DFT results

At the HSE06-D3(BJ)//r²SCAN+rVV10 with a ωB97M-V cluster correction level, the reaction Si-H* + AlMe2(OiPr) → Si-Me* + AlHMe(OiPr) (ligand's swap with surface hydrogen) on Si(100)-(2×1):H (one H per dimer atom) (1.18 nm² cell) (remark: not checked against measurements) shows an adsorption energy prior to reaction (negative values indicate binding) of -0.61 eV, an energy of the separated products relative to the separated reactants of -0.02 eV, a ΔE (separated reactants → adsorbed products, before desorption) of -0.43 eV and a gaseous product desorption energy of 0.41 eV.
According to RPBE//r²SCAN+rVV10, the reaction O-AlMe2* + NH3 → O-AlMe(NH2)* + CH4 (co-reactant's ligand exchange; following O-H* + AlMe3 → O-AlMe2* + CH4; the grafted Al is bonded to one O and one OH of the surface) on hydroxylated α-cristobalite SiO2(101) with 4.9 single silanols per nm² (1.63 nm² cell) (remark: not checked against measurements) has an adsorption energy prior to reaction, negative for binding of -0.82 eV, a ΔE_rxn from the separated reactants to the separated products, at the most favourable site found of -1.17 eV and a reaction energy ΔE, separated reactants → adsorbed products (before desorption) of -0.46 eV.